Calculated properties

amorphous InGaZnO4 (a-InGaZnO4), O atom (bonded to 3 In, 1 Ga and 1 Zn at 1.94 to 2.43 Å), defect-free, melt-quenched sample 6 by r2SCAN with semicore states (remark: such values missed their lab check; a learned potential made the glass) → C_Q(¹⁷O) 1.02 MHz
a-In–Ga–Zn–O with cation ratio In:Ga:Zn = 2:1:1, O atom (bonded to 1 In, 1 Ga and 2 Zn; 3.46 Å from the defect) at an O vacancy (charge +2; the missing O was bonded to 3 In and 1 Zn; nearest metals In at 2.2 Å, In at 2.6 Å, Zn at 2.7 Å, In at 2.7 Å and In at 3.3 Å) by DFT-r2SCAN (remark: such values missed their lab check; a learned potential made the glass; includes a lasting rearrangement of the glass) → C_Q(¹⁷O) 3.78 MHz, η (EFG) 0.78
non-crystalline Ga-Zn oxide of metal composition Ga:Zn = 2:1, O atom (bonded to 3 Ga; 2.93 Å from the defect) at interstitial H (charge -1; as H on metal; nearest metals Ga at 1.6 Å, Zn at 1.8 Å, Ga at 2.9 Å, Ga at 3.2 Å and Zn at 3.2 Å) by DFT-r2SCAN (remark: such values missed their lab check; a learned potential made the glass; usually not the lowest form at this charge; includes a lasting rearrangement of the glass) → C_Q(¹⁷O) 5.10 MHz, η (EFG) 0.04
a-In–Ga–Zn–O with cation ratio In:Ga:Zn = 2:2:1, O atom (bonded to 2 Ga and 1 Zn at 1.84 to 2.02 Å), defect-free, melt-quenched sample 3 by r2SCAN with semicore states (remark: such values missed their lab check; a learned potential made the glass) → C_Q(¹⁷O) 5.28 MHz
a-In–Ga–Zn–O with cation ratio In:Ga:Zn = 3:1:2, O atom (bonded to 2 In, 1 Ga and 1 Zn; to 2 In and 1 Ga without the defect; 3.28 Å from the defect) at interstitial H (charge +1; as a hydroxyl; nearest metals Zn at 2.3 Å, Zn at 2.3 Å, In at 2.6 Å, In at 2.9 Å and In at 3.0 Å) by LAK on r2SCAN geometries (remark: such values missed their lab check; a learned potential made the glass) → C_Q(¹⁷O) 1.79 MHz
amorphous In2O3, O atom (bonded to 3 In; 2.97 Å from the defect) at an O vacancy (charge +2; the missing O was bonded to 4 In; nearest metals In at 2.2 Å, In at 2.4 Å, In at 2.4 Å, In at 2.7 Å and In at 4.0 Å) by LAK on r2SCAN geometries (remark: such values missed their lab check; a learned potential made the glass) → C_Q(¹⁷O) 5.65 MHz
amorphous In-Zn oxide (In:Zn = 1:3), O atom (bonded to 4 Zn at 1.99 to 2.13 Å), defect-free, quenched sample 1 by DFT-r2SCAN (remark: such values missed their lab check; a learned potential made the glass; the sign means little, as η is near 1) → C_Q(¹⁷O) 2.71 MHz, η (EFG) 0.98
a-In–Ga–Zn–O with cation ratio In:Ga:Zn = 5:1:3, O atom (bonded to 4 In at 2.14 to 2.45 Å), defect-free, melt-quenched sample 4 by HSE06 on r2SCAN geometries (remark: such values missed their lab check; a learned potential made the glass; the sign means little, as η is near 1) → C_Q(¹⁷O) 2.62 MHz
a-In–Ga–Zn–O with cation ratio In:Ga:Zn = 2:3:1, O atom (bonded to 3 Ga at 1.80 to 1.90 Å), defect-free, melt-quenched sample 1 by r2SCAN with semicore states (remark: such values missed their lab check; a learned potential made the glass) → C_Q(¹⁷O) 5.17 MHz
amorphous In-Ga-Zn oxide (In:Ga:Zn = 4:2:3), O atom (bonded to 1 In, 1 Ga and 1 Zn at 1.83 to 2.02 Å), defect-free, quenched sample 2 by r2SCAN with semicore states (remark: such values missed their lab check; a learned potential made the glass) → C_Q(¹⁷O) 4.90 MHz
a-In–Ga–Zn–O with cation ratio In:Ga:Zn = 1:1:2, O atom (bonded to 4 Zn at 1.89 to 2.40 Å), defect-free, melt-quenched sample 2 by LAK on r2SCAN geometries (remark: such values missed their lab check; a learned potential made the glass) → C_Q(¹⁷O) 1.02 MHz
a-In–Ga–Zn–O with cation ratio In:Ga:Zn = 1:2:1, O atom (neighbours Ga at 1.79 Å (which has 4 O), Zn at 1.92 Å (4 O), In at 2.13 Å (5 O); 2.84 Å from the defect) at an O vacancy holding one H (charge +1; as H on metal; the missing O was bonded to 2 In and 1 Ga; nearest metals In at 2.0 Å, In at 2.1 Å, Ga at 3.0 Å, In at 3.3 Å and Zn at 3.3 Å) by LAK on r2SCAN geometries (remark: such values missed their lab check; a learned potential made the glass) → C_Q(¹⁷O) 5.30 MHz, η (EFG) 0.25
amorphous In-Ga oxide (In:Ga = 1:1), O atom (bonded to 3 Ga at 1.86 to 1.89 Å), defect-free, quenched sample 4 by DFT-r2SCAN (remark: such values missed their lab check; a learned potential made the glass) → C_Q(¹⁷O) 6.20 MHz, η (EFG) 0.16
a-In–Ga–Zn–O with cation ratio In:Ga:Zn = 5:1:6, O atom (bonded to 1 In and 3 Zn; 2.94 Å from the defect) at an O vacancy holding one H (charge -1; as H on metal; the missing O was bonded to 2 In and 2 Zn; nearest metals Zn at 1.8 Å, In at 2.0 Å, Zn at 2.3 Å, In at 2.7 Å and In at 3.7 Å) by DFT-r2SCAN (remark: such values missed their lab check; a learned potential made the glass; it may ionize in a larger cell; metals trap two of the electrons, and in HSE06 such forms are almost never as stable as charge +1) → C_Q(¹⁷O) -2.02 MHz, η (EFG) 0.80
a-In–Ga–Zn–O with cation ratio In:Ga:Zn = 1:4:1, O atom (bonded to 1 In, 2 Ga and 1 Zn at 1.89 to 2.43 Å), defect-free, melt-quenched sample 2 by HSE06 on r2SCAN geometries (remark: such values missed their lab check; a learned potential made the glass) → C_Q(¹⁷O) 5.27 MHz
a-In–Ga–Zn–O with cation ratio In:Ga:Zn = 2:1:2, O atom (bonded to 2 In, 1 Ga and 1 Zn; 3.09 Å from the defect) at an O vacancy (charge 0; the missing O was bonded to 3 In; nearest metals In at 1.8 Å, In at 1.9 Å, In at 2.5 Å, In at 3.2 Å and Zn at 3.5 Å) by DFT-r2SCAN (remark: such values missed their lab check; a learned potential made the glass) → C_Q(¹⁷O) 2.80 MHz, η (EFG) 0.88
a-In–Ga–Zn–O with cation ratio In:Ga:Zn = 1:3:2, O atom (bonded to 1 In and 2 Ga; 3.10 Å from the defect) at an O vacancy (charge 0; the missing O was bonded to 1 In, 1 Ga and 1 Zn; nearest metals Ga at 1.4 Å, Zn at 1.6 Å, In at 2.4 Å, Ga at 3.1 Å and In at 3.4 Å) by LAK on r2SCAN geometries (remark: such values missed their lab check; a learned potential made the glass) → C_Q(¹⁷O) 4.91 MHz
amorphous In-Ga-Zn oxide (In:Ga:Zn = 10:1:1), O atom (bonded to 4 In; 2.82 Å from the defect) at interstitial H (charge +1; as a hydroxyl; nearest metals In at 2.5 Å, In at 2.6 Å, In at 2.8 Å, In at 2.9 Å and In at 2.9 Å) by DFT-r2SCAN (remark: such values missed their lab check; a learned potential made the glass; the structure isn't a minimum in HSE06; includes a lasting rearrangement of the glass) → C_Q(¹⁷O) -2.65 MHz, η (EFG) 0.72
a-In–Ga–Zn–O with cation ratio In:Ga:Zn = 1:1:4, O atom (bonded to 4 Zn at 1.93 to 2.25 Å), defect-free, melt-quenched sample 1 by LAK on r2SCAN geometries (remark: such values missed their lab check; a learned potential made the glass) → C_Q(¹⁷O) 1.80 MHz
non-crystalline In-Zn oxide of metal composition In:Zn = 1:1, O atom (bonded to 1 In and 3 Zn; 3.43 Å from the defect) at interstitial H (charge -1; as a hydroxyl; nearest metals Zn at 2.5 Å, Zn at 2.6 Å, Zn at 2.7 Å, In at 2.8 Å and Zn at 3.0 Å) by LAK on r2SCAN geometries (remark: such values missed their lab check; a learned potential made the glass; it may ionize in a larger cell; metals trap two of the electrons, and in HSE06 such forms are almost never as stable as charge +1; includes a lasting rearrangement of the glass) → C_Q(¹⁷O) -0.91 MHz
non-crystalline Ga-Zn oxide of metal composition Ga:Zn = 1:2, O atom (bonded to 2 Ga and 2 Zn; 3.41 Å from the defect) at an O vacancy (charge +2; the missing O was bonded to 1 Ga and 2 Zn; nearest metals Zn at 2.5 Å, Zn at 2.5 Å, Ga at 2.9 Å, Ga at 3.1 Å and Ga at 3.4 Å) by HSE06 on r2SCAN geometries (remark: such values missed their lab check; a learned potential made the glass; includes a lasting rearrangement of the glass) → C_Q(¹⁷O) 4.69 MHz
non-crystalline In-Ga oxide of metal composition In:Ga = 3:1, O atom (bonded to 2 In and 1 Ga; to 3 In and 1 Ga without the defect; 3.80 Å from the defect) at an O vacancy holding one H (charge -1; as H on metal; the missing O was bonded to 3 In and 1 Ga; nearest metals In at 2.1 Å, Ga at 2.2 Å, In at 2.5 Å, In at 2.7 Å and In at 3.7 Å) by HSE06 on r2SCAN geometries (remark: such values missed their lab check; a learned potential made the glass; it may ionize in a larger cell; metals trap two of the electrons, and in HSE06 such forms are almost never as stable as charge +1) → C_Q(¹⁷O) -4.05 MHz
amorphous In-Ga-Zn oxide (In:Ga:Zn = 3:1:1), O atom (of a hydroxyl; neighbours Ga at 1.90 Å (which has 4 O), Zn at 2.00 Å (4 O); H at 0.974 Å; 0.97 Å from the defect) at interstitial H (charge -1; as a hydroxyl; nearest metals Ga at 2.4 Å, Zn at 2.7 Å, Ga at 2.8 Å, Zn at 2.8 Å and Zn at 3.0 Å) by LAK on r2SCAN geometries (remark: such values missed their lab check; a learned potential made the glass; it may ionize in a larger cell; metals trap two of the electrons, and in HSE06 such forms are almost never as stable as charge +1; includes a lasting rearrangement of the glass; the sign means little, as η is near 1) → C_Q(¹⁷O) -6.42 MHz, η (EFG) 1
non-crystalline In-Zn oxide of metal composition In:Zn = 1:5, O atom (bonded to 1 In and 3 Zn at 1.95 to 2.22 Å), defect-free, melt-quenched sample 2 by HSE06 on r2SCAN geometries (remark: such values missed their lab check; a learned potential made the glass) → C_Q(¹⁷O) 2.22 MHz